Simulation summary

formula	space group	method	formation enthalpy [eV per atom]
RbTlPb₂F₆	Amm2, no. 38	r²SCAN	-2.46